HgTiMoO6 (P3) by r2SCAN meta-GGA => ΔHf -2.09 eV per atom
Hf4In2CP (P-3m1) by r2SCAN meta-GGA => EFG Vzz (P) 1.55 ×10²¹ V/m², η of the EFG at P 0.00
Sr2Rh5Bi4 (Fmmm) by r2SCAN meta-GGA => N_4d(EF) of Sr in states/(eV·Sr atom) 0.26, N_4d(EF) of Rh in states/(eV·Rh atom) 0.58, N_6s(EF) of Bi in states/(eV·Bi atom) 0.032, N_6p(EF) of Bi in states/(eV·Bi atom) 0.39
KLaCr2O8 (P2_1/c) by r²SCAN + SOC => valence-band spin-splitting energy 0.00 meV, spin-splitting coefficient αVB 0.00 eV Å, conduction-electron spin splitting 0.00 meV, CB spin-splitting coefficient α 0.00 eV Å
CaSi7N10 (Pc) by r²SCAN shifted to the HSE06 gap => refractive index extrapolated to infinite wavelength 1.93, electronic contribution to the dielectric constant 3.73, index of refraction n for 589 nm light 1.96, Δn (long-wavelength limit) 0.018, birefringence Δn at 589 nm 0.020, Abbe number (νd) 43
CrMn5Co6 (Immm) by r2SCAN meta-GGA => EFG Vzz (Cr) -0.22 ×10²¹ V/m², η of the EFG at Cr 0.55, magnitude of the Cr quadrupole coupling constant 0.797 MHz, highest pure quadrupole resonance frequency of chromium 0.418 MHz
Sr5Ta4O15 (P-3c1) by r2SCAN meta-GGA => bulk modulus B0 138 GPa
V7Sb3O24 (P1) by r²SCAN+U => shortest V–O distance 1.64 Å, shortest Sb–O distance 1.95 Å
CrNi2Pd (P4/mmm) by r2SCAN meta-GGA => calculated Eg 0.00 eV
Ge2TeS2 (Cc) by HSE06 hybrid DFT => calculated lowest direct bandgap 2.24 eV, calculated band gap with SOC 1.82 eV, calculated smallest direct gap including spin–orbit coupling (SOC) 2.18 eV
La6Sb2TeS3 (C2/m) by r²SCAN+rVV10 => mean Bader atomic volume of lanthanum 23.7 Å3, mean Bader atomic volume of antimony 41.8 Å3, mean Bader atomic volume of tellurium 40.9 Å3, mean Bader atomic volume of sulfur 29.6 Å3
RbSr2NbO5 (Immm) by HSE06 hybrid DFT => calculated lowest direct bandgap 4.39 eV, calculated band gap with SOC 4.31 eV